Calculated properties

DFT-LDA run on (110)-oriented silicon dioxide surface [C222_1], film thickness 4.4 Å finished: IP = 8.6 eV [measured: SiO2 (amorphous): ionisation energy 9.4 eV]
DFT-LDA run on (110)-oriented germanium diselenide surface [I-42d], film thickness 8.5 Å finished: IP = 6.2 eV